Calculated properties

Within HSE06 hybrid DFT, CrBaS2 in P4/nmm is found to have a mean electron effective mass of 1.10 m_e. Within r2SCAN meta-GGA, MgCa2S3 in Immm is found to have a mean electron effective mass of 0.45 m_e. Within r2SCAN+rVV10, ZnNa2K2As2 in R-3m is found to have a mean electron effective mass of 0.25 m_e. CuAgF3 in C2/c was studied in r2SCAN meta-GGA, where its mean electron effective mass equals 5.00 m_e.